Calculated properties

| Formula | Symmetry | Functional | in-plane (ab) hole effective mass [m₀] | c-axis hole effective mass [m₀] |
|---|---|---|---|---|
| BiCs4Rb2Sb | P-6m2, hexagonal | r²SCAN+rVV10 | 1.6 | 2.1 |